| Compound | Space group | System | Method | Remark | Result |
|---|---|---|---|---|---|
| Ge | P63/mmc | (0001) surface, 17.4 Å film | WC | - | density of states within about 0.2 eV of the Fermi level 0.372 states/eV per atom |
| HfTe3 | P2_1/m | 2D sheet, thickness 1 layer | PBE+D3(BJ) | - | density of states within about 0.2 eV of the Fermi level 0.336 states/eV per atom |
| Al | - | film with its surfaces parallel to the (111) planes, ≈12 Å thick, Al → Sn substitution at the outermost Al sites | LDA | doubtful: the k-mesh, or the interpolation on it, may be too coarse | density of states within about 0.2 eV of the Fermi level 0.422 states/eV per atom |
| CoPtCu (11-20) | P3m1 | thickness t = 5.3 Å | PBEsol | - | density of states within about 0.2 eV of the Fermi level 1.050 states/eV per atom; spin polarisation near the Fermi level -62.07 %; largest spin moment on one atom 1.981 μB |